Simulation summary

- missing O atom with 2 H atoms added, near the boundary of amorphous La2O3 on amorphous SiO2, a-La2O3 side of interface 1, d = 1.8 Å: r2SCAN (remark: one site in one model; includes a wider rearrangement of the stack; the same calculation in HSE06 missed its lab check) +2/0 trap level above the valence band edge of amorphous La2O3 2.61 eV